First-principles data

crystal & symmetry & functional & E_form [eV/atom] \\
\hline
Al₂ZnGeN₄ & P4̄2m & DFT-r2SCAN & -0.95 \\